ScGaAlN3 (Imm2) by LDA -> harmonic mean of the directional hole effective masses 0.538 m_e, Hill shear modulus 143.9 GPa, Young's modulus E in the Hill approximation 359.6 GPa, Hill-averaged Poisson ratio 0.249, speed of sound (longitudinal, polycrystalline) 8.968 km s⁻¹
BeAlGaTe3Se (P1) by OFR2 (remark: doubtful) -> average electron effective mass 0.38 m_e
Mn3HgTe4 (P1), -1.5% uniaxial strain along [010] by r²SCAN -> volume per atom 32.2 A^3/atom
BeMg3SeTeS2 (Cm), uniaxially strained by -1.6% along [010] by DD-r2SCANH+SOC -> calculated smallest direct gap 4.043 eV
Hg4ZnS4Se (R3m) by r²SCAN -> volume per atom 25.3 A^3/atom
SrZnAl2O5 (C2) by SevenNet-0+D3(BJ) (machine-learned potential) -> min. optical phonon freq. at Γ (imag. as negative) 43.52 1/cm
AlB3As4 (R3m), pressurized to 10 GPa by r²SCAN (remark: without LO-TO splitting) -> highest phonon wavenumber at q = 0 (without LO–TO splitting) 734 1/cm
A15 Ti3Ir, under biaxial strain of +3.6% in the (001) plane, other dimensions fixed by PBEsol -> min. optical phonon freq. at Γ (imag. as negative) 67.44 1/cm
TaWMo4 (Cmmm), -2% biaxial strain in the (010) plane by EAM (force field) (remark: without LO-TO splitting) -> highest phonon wavenumber at q = 0 (without LO–TO splitting) 279 1/cm
Sc6Lu2InS3 (C2/m) by MACE-MPA-0 (machine-learned potential) -> Hill shear modulus 25.70 GPa, Young's modulus E in the Hill approximation 67.72 GPa, Hill-averaged Poisson ratio 0.317, speed of sound (longitudinal, polycrystalline) 4.306 km s⁻¹, polycrystalline transverse sound velocity 2.228 km s⁻¹, elastic Debye temperature θ_D 264.2 K
Cu2Al2SeSTe2 (C2), uniaxially strained by +3% along [010] by r²SCAN (remark: without LO-TO splitting) -> highest phonon wavenumber at q = 0 (without LO–TO splitting) 380 1/cm
LaIn2 (Imma) by AM05 -> volume per atom 27.3 A^3/atom